DFT results

At the PBEsol ΔSCF on r2SCAN geometries level, Pb_Hf in m-HfO2 (charge 0, atom: O with 3 Hf at 2.17 to 2.23 Å and 1 Pb at 2.18 Å, 2.2 Å from the defect) (remark: such values missed their lab check) shows a ΔEB(O 1s) relative to the same site in the perfect lattice of -0.01 eV and a ΔEB(O 1s) relative to the perfect-crystal O site average of 0.23 eV.

At the LAK ΔSCF on r2SCAN geometries level, an O atom (neighbours Zn at 1.88 Å (which has 4 O), Ga at 1.90 Å (4 O), Zn at 1.96 Å (4 O), Zn at 2.04 Å (4 O)) in amorphous oxide with a metal composition of In:Ga:Zn = 5:1:3 (non-defective cell, melt-quench realization 2) (remark: not checked against measurements; a learned potential made the glass) shows a ΔBE(O 1s) relative to the O mean in the defect-free film of 0.80 eV.

According to LAK ΔSCF on r2SCAN geometries, an O atom (neighbours Ga at 1.90 Å (which has 5 O), Zn at 1.91 Å (5 O), In at 2.08 Å (5 O); 2.57 Å from the defect) at an O vacancy (charge +2; the missing O was bonded to 3 In and 1 Zn; nearest metals In at 2.4 Å, In at 2.5 Å, In at 2.6 Å, Zn at 2.8 Å and In at 3.5 Å) in amorphous oxide with a metal composition of In:Ga:Zn = 3:1:2 (remark: not checked against measurements; a learned potential made the glass; without the cell's charged background, about 0.2 eV higher per unit of positive charge) has a ΔBE(O 1s) relative to the O mean in the defect-free film of 0.04 eV.

According to HSE06 ΔSCF, the mean line of the regular O atoms inside the amorphous SiO2 on the channel's lower face in a stack of La-doped HfO2/SiO2 gate stack on Si(001) (remark: one small model of the interface; includes this model's interface dipole) has an O 1s CLS (ref. mean BE inside a-SiO2 on the upper channel surface) of -0.21 eV.